Simulation summary

With HISS, we obtain for interstitial H near the interface of pseudomorphic Si0.5Ge0.5 on Si(001) (1.4 Å into the Si0.5Ge0.5 from interface 1, bonded to 1 Ge + 1 Si at charge +1, bonded to 1 Si at charge -1) (remark: one site in one model; shallow levels aren't counted; its depth differs with its charge) a stable defect charge at E_F − E_V = 0, with E_V that of Si0.5Ge0.5 of 1 e and a favored charge state under n-type-limit conditions, E_F = E_C of Si0.5Ge0.5 of -1 e.